DFT results

Task: estimate the r2SCAN with HSE06 band edges result for interstitial Na in rutile SnO2 (space group P42/mnm) (in the growth that favours it most).
Answer: formation energy with Fermi level in mid gap 0.76 eV

Task: estimate the r2SCAN+rVV10 with HSE06 band edges result for Sc replacing Hf in Hf1 S2 (space group R-3m) (in the growth that favours it most).
Answer: formation energy with Fermi level in mid gap 0.47 eV